First-principles data

| Formula | Symmetry | Case | Method | Remark | Result |
|---|---|---|---|---|---|
| zirconium(III) nitride | P63/mmc, no. 194 | neutral N vacancy, under +1.5% of biaxial strain in the (0001) plane, 36-atom cell | DFT (PBEsol) | - | density of electronic states g(E) within roughly 0.4 eV on either side of the Fermi level 0.281 states/eV per atom |
| AlB3P4 | P-43m | - | DFT-LDA | - | ΔH_f -0.2 eV/atom |
| NiFe | C2/m, no. 12 | (001)-oriented surface, 12.8 Å film | DFT (PBEsol) | - | magnetic moment 1.7 Bohr magnetons per atom |
| Ga3Al2As3Sb2 | I-4m2, no. 119 | - | DFT (PBE) | - | Hill shear modulus 34.55 GPa; polycrystalline Young's modulus (Hill) 85.77 GPa; elastic constant C11 107.6 GPa; elastic constant C12 19.21 GPa; elastic constant C13 38.92 GPa |
| Ge2SSe | P21/m, no. 11 | - | rVV10 | doubtful | electron effective mass m* 0.26 m0 |
| Li2SiMoTe6 | Cm, no. 8 | I dopant on a Te site (site 2 of 5), 1 in 18 | DFT (PBE) | doubtful | cell spin magnetic moment 0.000 μ_B; largest on-site spin moment 0.441 μ_B |
| Al2PAs | P3m1, no. 156 | - | DFT (PBE) | - | V/N 22 Å³ per atom |
| infinite-layer SrFeO2 | P4/mmm | P substituting for O, 6.25% P | DFT-LDA | - | density of electronic states g(E) within roughly 0.4 eV on either side of the Fermi level 0.559 states/eV per atom; DOS spin polarization near E_F -48.91 %; cell spin magnetic moment 24.94 μ_B; largest on-site spin moment 2.892 μ_B |
| NaPb3 | Pm-3m, no. 221 | In dopant on a Pb site, 4.17% In | DFT-LDA | - | density of electronic states g(E) within roughly 0.4 eV on either side of the Fermi level 0.398 states/eV per atom |
| corundum vanadium trioxide | - | (0001)-oriented surface, 4.7 Å film | DFT (PBEsol) | - | density of electronic states g(E) within roughly 0.2 eV on either side of the Fermi level 0.728 states/eV per atom; DOS spin polarization near E_F 64.72 %; largest on-site spin moment 1.888 μ_B |
| Pb5S2Se3 | I4/mmm, no. 139 | - | MACE-MPA-0 (machine-learned potential) | - | V/N 29 Å³ per atom |
| SrPtSb3 | Fmm2, no. 42 | - | DFT (PBEsol) | - | density of electronic states g(E) within roughly 0.4 eV on either side of the Fermi level 0.483 states/eV per atom |